{"compound": "BaRh8Ga6Bi2", "space_group": "P4/nmm, tetragonal", "method": "r²SCAN", "D_calc [g/cm^3]": 10.12, "decomposition energy (negative if stable) [meV/atom]": 8, "cohesive energy [eV atom⁻¹]": 4.61, "N(E_F) [per eV per atom]": 0.31}
{"compound": "RbLa5O5Te3", "space_group": "P4/nmm", "method": "r²SCAN", "D_calc [g/cm^3]": 6.13, "decomposition energy (negative if stable) [meV/atom]": 41, "cohesive energy [eV atom⁻¹]": 6.00}
{"compound": "HfTiO4", "space_group": "Pca2_1, orthorhombic", "experiment": "HfTiO4 (Pbcn): density = 7.21 g/cm³", "method": "r²SCAN", "D_calc [g/cm^3]": 7.42, "decomposition energy (negative if stable) [meV/atom]": 14, "cohesive energy [eV atom⁻¹]": 7.29}
{"compound": "AcHf2N3", "space_group": "P-3m1", "method": "r²SCAN", "D_calc [g/cm^3]": 12.37, "decomposition energy (negative if stable) [meV/atom]": 28, "cohesive energy [eV atom⁻¹]": 6.79, "N(E_F) [per eV per atom]": 0.21}
{"compound": "Cs3Pd4Sn2", "space_group": "Fmmm, orthorhombic", "method": "r2SCAN+rVV10", "D_calc [g/cm^3]": 4.85, "decomposition energy (negative if stable) [meV/atom]": 95, "cohesive energy [eV atom⁻¹]": 3.29, "N(E_F) [per eV per atom]": 0.55}
{"compound": "MgAl2SiN4", "space_group": "Pc, monoclinic", "method": "r²SCAN", "D_calc [g/cm^3]": 3.22, "decomposition energy (negative if stable) [meV/atom]": 27, "cohesive energy [eV atom⁻¹]": 5.57}
{"compound": "Sr2CdWO6", "space_group": "P2_1/c, monoclinic", "method": "r2SCAN+rVV10", "D_calc [g/cm^3]": 6.97, "decomposition energy (negative if stable) [meV/atom]": -10, "cohesive energy [eV atom⁻¹]": 5.74}
{"compound": "MnCo5Ga6", "space_group": "Immm, orthorhombic", "method": "r²SCAN", "D_calc [g/cm^3]": 8.82, "decomposition energy (negative if stable) [meV/atom]": 42, "cohesive energy [eV atom⁻¹]": 3.83, "N(E_F) [per eV per atom]": 0.31}
{"compound": "Na2Sr7O8", "space_group": "P-3m1, trigonal", "method": "r2SCAN+rVV10", "D_calc [g/cm^3]": 4.70, "decomposition energy (negative if stable) [meV/atom]": 8, "cohesive energy [eV atom⁻¹]": 5.02}
{"compound": "SnGe3Te4", "space_group": "R3m, rhombohedral", "method": "r2SCAN+rVV10", "D_calc [g/cm^3]": 6.10, "decomposition energy (negative if stable) [meV/atom]": 38, "cohesive energy [eV atom⁻¹]": 3.29}
{"compound": "PbLa6HfO12", "space_group": "R-3, rhombohedral", "method": "r2SCAN+rVV10", "D_calc [g/cm^3]": 6.68, "decomposition energy (negative if stable) [meV/atom]": 65, "cohesive energy [eV atom⁻¹]": 6.94}
{"compound": "BaNb2O6", "space_group": "Fd-3m, cubic", "experiment": "BaNb2O6 (phase not stated): density = 5.44 g/cm³", "method": "r²SCAN", "D_calc [g/cm^3]": 5.05, "decomposition energy (negative if stable) [meV/atom]": 143, "cohesive energy [eV atom⁻¹]": 6.53}